Computed values

a shorted capacitor of polar (Pca21) Hf0.5Zr0.5O2 (111) between Rh(111) electrodes, 6 cation planes thick, ordered alloy, fcc Rh strained to fit the film, abrupt single-domain model, polarization counted from cubic fluorite, with 1/2 O removed and 1/2 F added for each outermost cation at its top interface, polarized toward the top interface / r²SCAN+rVV10 (remark: not checked against measurements) / out-of-plane zero-field polarization of the structure at the film center, relative to cubic fluorite: 31.9 μC cm⁻² / D (mid-film): 31.8 μC cm⁻² / out-of-plane strain εzz in the middle of the film (vs. bulk at the same in-plane lattice constants): 0.0 % / mean out-of-plane polar cation–anion displacement δz in the bulk crystal: 0.17 angstrom
MFM capacitor at V = 0 (film: Pca21 Hf0.5Zr0.5O2 (001), both electrodes: Mo (110)), film 8 cation planes thick, ordered alloying, bcc Mo at the film's in-plane lattice constant, sharp monodomain, cubic fluorite reference for P, Ta monolayer substituting the top electrode's film-side first plane, polarization pointing from the bottom interface toward the top / r²SCAN+rVV10 (remark: not checked against measurements) / out-of-plane zero-field polarization of the structure at the film center, relative to cubic fluorite: 51.4 μC cm⁻² / D (mid-film): 50.5 μC cm⁻² / out-of-plane strain εzz in the middle of the film (vs. bulk at the same in-plane lattice constants): 0.0 % / mean out-of-plane polar cation–anion displacement δz in the bulk crystal: 0.29 angstrom